r2SCAN predicts that Ca7Ag3N2 [No. 65] has a wavelength (dip in reflectance) of 720 nm and a reflectance (dip in reflectance) of 22 %.
r2SCAN predicts that Sc3Au2Sn [No. 65] has a wavelength (dip in reflectance) of 550 nm and a reflectance (dip in reflectance) of 42 %.
r2SCAN predicts that Ta5NbMo6 [No. 71] has a wavelength (dip in reflectance) of 490 nm and a reflectance (dip in reflectance) of 49 %.
r2SCAN gives Mn2CoAu [No. 123] a wavelength (dip in reflectance) of 460 nm and a reflectance (dip in reflectance) of 49 %.
r2SCAN gives Ta6WMo5 [No. 71] a wavelength (dip in reflectance) of 480 nm and a reflectance (dip in reflectance) of 48 %.
r2SCAN gives MgPdAuGa [F-43m] a wavelength (dip in reflectance) of 540 nm and a reflectance (dip in reflectance) of 25 %.
r2SCAN predicts that Ti2RuPd [No. 123] has a wavelength (dip in reflectance) of 740 nm and a reflectance (dip in reflectance) of 44 %.
r2SCAN predicts that LaNi4As2 [R-3m] has a wavelength (dip in reflectance) of 650 nm and a reflectance (dip in reflectance) of 45 %.